Calculated properties

According to r²SCAN, B2Ho2Na2O10Te (P21/c, no. 14) has a Te 5p orbital occupancy per atom of 1.3, a VBM-referenced center of mass of the occupied Te 5p partial DOS of -5.46 eV, an O 2p orbital occupancy per atom of 5.0 and a VBM-referenced center of mass of the occupied O 2p partial DOS of -2.29 eV.
At the r²SCAN level, Ba3InSi (C2/m, no. 12) shows a magnetisation μ0M of 0.009 T and a spin polarization ratio at the Fermi level of -6 %.
According to r²SCAN, In12MgSn3 (P4/mmm, no. 123) has a reflectance at a wavelength of 450 nm of 88 %, a reflectance at a wavelength of 550 nm of 89 %, a reflectance at a wavelength of 633 nm of 88 % and a reflectance at a wavelength of 650 nm of 88 %.
According to r²SCAN, Sr2IrAu3Ge4 (P-4m2) has an Im ε_inter at ħω = 0.5 eV of 47, an Im ε_inter at ħω = 0.75 eV of 43, an Im ε_inter at ħω = 1 eV of 31, an Im ε_inter at ħω = 1.25 eV of 27, an Im ε_inter at ħω = 1.5 eV of 17 and an Im ε_inter at ħω = 2 eV of 10.
According to r2SCAN+U, Br6CsHgU (P-31c, no. 163) has a mean atomic volume of 43.9 Å³ per atom.
At the r²SCAN level, Sc6Fe2Bi (Immm) shows a mean Bader basin volume V_Bader of Sc of 15.7 Å^3, a mean Bader basin volume V_Bader of Fe of 28.0 Å^3 and a mean Bader basin volume V_Bader of Bi of 42.4 Å^3.
According to r²SCAN, CoPd2Ti (P4/mmm, no. 123) has an average Bader charge of Ti of 1.51 e, an average Bader charge of Co of -0.05 e and an average Bader charge of Pd of -0.73 e.
At the r2SCAN+U level, CaMn2O4 (P21/m) shows a mean Bader basin volume V_Bader of Ca of 12.7 Å^3, a mean Bader basin volume V_Bader of Mn of 8.1 Å^3 and a mean Bader basin volume V_Bader of O of 14.4 Å^3.
According to r2SCAN+rVV10, RbCmTe4 (P4/nbm) has an abs(ms) on Cm (SOC) of 6.74 Bohr magnetons.
At the r²SCAN level, Ir3RuV4 (Pmc21, no. 26) shows a closest V–V contact distance of 2.46 Å, a minimum V–Ir interatomic distance of 2.61 Å and a minimum V–Ru interatomic distance of 2.62 Å.
According to r²SCAN, Rb2TlInO4 (P2/m) has an energy above hull (E_hull) of 5 meV/atom, a cohesive energy of the solid of 3.59 eV/atom, a density of 7.12 g/cc and a formation enthalpy with spin-orbit coupling of -1.411 eV/atom.
At the r2SCAN+rVV10 level, As2C4F18N2Zn (P21/c, no. 14) shows a Zn 3d orbital occupancy per atom of 9.9, a VBM-referenced center of mass of the occupied Zn 3d partial DOS of -2.69 eV, a C 2p orbital occupancy per atom of 2.0, a VBM-referenced center of mass of the occupied C 2p partial DOS of -5.03 eV, an As 4s orbital occupancy per atom of 0.6 and a VBM-referenced center of mass of the occupied As 4s partial DOS of -8.54 eV.
At the r2SCAN+U level, Ge2O27W9 (Cm, no. 8) shows a density of 6.75 g/cc.
At the r²SCAN level, GdO12Y7 (I212121, no. 24) shows a mean Bader basin volume V_Bader of Gd of 15.2 Å^3, a mean Bader basin volume V_Bader of Y of 13.0 Å^3 and a mean Bader basin volume V_Bader of O of 16.2 Å^3.
At the r²SCAN level, Sc5Se5Te (C2/m, no. 12) shows a Sc 3d orbital occupancy per atom of 1.8, a centroid of the occupied Sc 3d PDOS (EF = 0) of -3.41 eV, a Te 5s orbital occupancy per atom of 1.7, a centroid of the occupied Te 5s PDOS (EF = 0) of -13.10 eV, a Te 5p orbital occupancy per atom of 4.6 and a centroid of the occupied Te 5p PDOS (EF = 0) of -4.74 eV.
According to r²SCAN, rock-salt scandium monophosphide has an Im ε_inter at ħω = 3 eV of 12 and an Im ε_inter at ħω = 5 eV of 11.